Calculated properties

r2SCAN gives interstitial H near the interface of SiO2 on the polar faces of 4H-SiC (4.1 Å into the amorphous SiO2 from interface 2, the C face, (000-1), of 4H-SiC against SiO2, bonded to 1 O at charge +1, bonded to 1 Si at charge -1) (remark: one site in one model; a metastable level in HSE06; the same calculation in HSE06 missed its lab check) a (0/-1) charge transition level above the VBM of 4H-SiC of 1.71 eV.